Simulation summary

Compound; Space group; Functional; Remark; Energy of mixing from Sn2Ge3SSe4 and Sn2Ge3STe4 in the R3m structure [meV/atom]
ordered Sn0.4Ge0.6S0.2Te0.5Se0.3; Pm, No. 6; MACE-MPA-0 (machine-learned potential); -; 5.906
ordered Sn0.4Ge0.6S0.2Te0.1Se0.7; Pm, No. 6; DFT-r2SCAN; doubtful: it includes the strain energy of another functional's geometry; 3.321